Calculated properties

Crystal	Space group	Theory	Result
rhombohedral Y₃BiO₆	R3̄, rhombohedral	DFT-PBEsol	electron band mass 2.71 m₀
monoclinic W₂Ir₃Co₃	Pm, monoclinic	PET-OMat-S (machine-learned potential)	formation energy per atom -0.24 eV/atom